Compound & Symmetry & Functional & Re(ε) at 633 nm & Dielectric loss factor ε″ at 633 nm wavelength \\
\hline
In21Pd10La4 & C2/m & r²SCAN & -6.5 & 23 \\
InAuAg2 & F-43m & r²SCAN & -6.7 & 4.8 \\
GaAuV4C2 & P-6m2 & r²SCAN & 0.17 & 27 \\
Ba2SrCaPt & P4/mmm & r²SCAN & -6.2 & 9.0 \\
RhPt3Ga & Cmcm & r²SCAN & -10 & 32 \\
SnSr2N2 & Cmce & r²SCAN & 7.3 & 1.8 \\
Ca2Pt3AgSn4 & P-4m2 & r²SCAN & -9.2 & 13 \\
Pd4YCa & F-43m & r²SCAN & -4.6 & 18 \\
Ir3VCa2 & P6_3/mmc & r²SCAN & -6.0 & 26 \\
Ti5O2 & C2/c & r²SCAN & 5.1 & 23 \\
Be4AuCu & F-43m & r²SCAN & -1.1 & 15 \\
Tl3InSn3S8 & R-3m & r2SCAN+rVV10 & 9.9 & 5.0 \\
Pt2Mo-type MoNi2 & Immm & r²SCAN & 8.7 & 34 \\
Zn6SrBa2 & P6/mmm & r²SCAN & -10 & 8.2 \\
AgAuSn4 & P2/m & r²SCAN & -24 & 15 \\
B2 PdAl & Pm-3m & r²SCAN & -7.5 & 1.2 \\